Computed values

At the r2SCAN+SOC level, Hg7InS6Cl5 (space group P-1) shows a spin-splitting energy ΔE (VB) of 0.00 meV, a spin-splitting coefficient α_VB of 0.00 eV Å, a conduction-band spin splitting of 0.00 meV and a spin-splitting coefficient α_CB of 0.00 eV Å.
At the r2SCAN+rVV10 level, PtBrCl3 (space group Cc) shows a formation energy from the elements of -0.55 eV atom⁻¹.